Computed values

Crystal & Symmetry & System & Method & Remark & Result & experiment \\
\hline
Cs$_{2}$ClBr & P4/mmm, tetragonal & Te incorporated on the Br sublattice (TeBr), under +1.2% of biaxial strain in the (001) plane, 1 in 8 & PBE+D3(BJ) & doubtful: it includes the strain energy of another functional's geometry & substitutional energy 3.47 eV & - \\
SnSi$_{5}$ & P3m1, trigonal & - & PBE & - & volume per atom 22.8 Å³/atom & - \\
YSc4N5 & C2/m & (100) surface, 4.7 Å film & PET-OMat-S (machine-learned potential) & - & surface energy per unit area 2.86 J/m^2 & - \\
HfGeO4 & Cmmm & (100) surface, 13.0 Å film & HSE06@PBE & - & calculated lowest direct band-gap energy E$_{dir}$ 2.843 eV & - \\
half-Heusler YAuPb & - & (110) face, 4.8 Å film & PBE & doubtful: it includes the strain energy of another functional's geometry & surface energy per unit area 1.01 J/m^2 & - \\
WS$_{2}$ & P6$_{3}$/mmc, hexagonal & free-standing 2D crystal, 2 layers & MS2 & - & calculated lowest direct band-gap energy E$_{dir}$ 1.935 eV & bulk WS2 (P63/mmc): smallest direct gap = 1.98 eV (300 K, A exciton transition energy, exciton binding not added) \\
SiGe & Cm, monoclinic & Bi incorporated on the Ge sublattice (BiGe) (next to 1 Ge and 3 Si), 1 in 18 & r2SCAN & - & lattice parameter a 13.08 Å; lattice parameter b 3.943 Å; cell parameter along the c axis 5.593 Å; doped-site bond distance d$_{avg}$, averaged over the 4 nearest neighbours 2.662 Å; per-atom volume change ΔV/V$_{0}$ 1.744 % & - \\
PdAs$_{2}$ & Pa$\bar{3}$, cubic & (001) face, 12.0 Å film & optB88-vdW & - & density of states N(E) averaged over approximately E$_{F}$ ± 0.2 eV 0.315 states/eV per atom & - \\